DFT results

Crystal  Space group  Case  Theory  Remark  Result
c-silicon  -  (In_Si + C_i) complex, lowest-energy configuration for each charge state  hybrid DFT (HSE06)  -  lowest principal elastic dipole moment at charge -1 and EF = Ev (positive sign: defect expands the lattice) -0.7 eV; P2 (principal elastic dipole components ordered P1 ≤ P2 ≤ P3, positive = expansive), q = -1, EF = E_VBM 11.4 eV; maximum principal elastic dipole, charge -1, EF − E_VBM = 0 (positive for expansion) 22.6 eV
HZO  Cmmm  B_i defect  DFT (r2SCAN)  -  minimum B–O interatomic distance in charge state -3 1.57 angstrom; minimum B–O interatomic distance in charge state -4 1.57 angstrom; minimum B–O interatomic distance in charge state -5 1.58 angstrom
amorphous InGaZnO4 (cooled at 3 K/ps)  -  O atom (bonded to 3 In and 1 Zn at 1.97 to 2.22 Å), defect-free, quenched sample 7  r²SCAN with semicore states  such values missed their lab check; a learned potential made the glass  oxygen-17 quadrupolar coupling C_Q 1.70 MHz
amorphous In-Zn oxide (In:Zn = 1:1)  -  O atom (bonded to 4 In; 3.07 Å from the defect) at interstitial H (charge -1; as a hydroxyl; nearest metals In at 2.3 Å, In at 2.7 Å, Zn at 2.8 Å, In at 2.8 Å and Zn at 3.0 Å)  DFT (r2SCAN)  not checked against measurements; a learned potential made the glass; it may ionize in a larger cell; metals trap two of the electrons, and in HSE06 such forms are almost never as stable as charge +1; includes a lasting rearrangement of the glass; without the cell's charged background, about 0.2 eV higher per unit of positive charge; with the core hole its sign may differ  initial-state chemical shift of the O 1s binding energy from its mean in the defect-free film -0.06 eV; initial-state contribution to the O 1s binding energy shift, referenced to the same atom with no defect present 0.01 eV